Computed values

RPA@PBEsol//r2SCAN+rVV10 run on MoO₂Cl₂ adsorbed on the hydroxylated monoclinic HfO₂ (1̄11) surface (2.3 terminal OH/nm² and 2.3 bridging OH/nm²), molecularly adsorbed at 0.76 per nm² (remark: not checked against measurements) finished: energy of adsorption, negative when adsorption is favorable = -2.16 eV
ωB97M-V//r2SCAN+rVV10 run on XeF2 adsorbed on Si(100)-(2×1), with one OH and one H on each dimer, and every OH on the same side of the row, coverage 0.85 per nm², intact (remark: not checked against measurements; at best metastable, as a reacted form is lower in r2SCAN+rVV10) finished: energy of adsorption, negative when adsorption is favorable = -0.45 eV
ωB97M-V//r2SCAN+rVV10 run on trisilylamine adsorbed on amorphous Al2O3 with 7.2 F per nm², molecularly adsorbed at 0.90 per nm² (remark: not checked against measurements; one small patch, and a learned potential made the glass; the surface is metastable, as it has a lower form) finished: energy of adsorption, negative when adsorption is favorable = -1.36 eV
r2SCAN+rVV10 run on XeF2 adsorbed on α-quartz SiO2(0001) with 9.7 geminal silanols per nm², coverage 0.70 per nm², intact (remark: this method missed its lab check) finished: energy of adsorption, negative when adsorption is favorable = -0.38 eV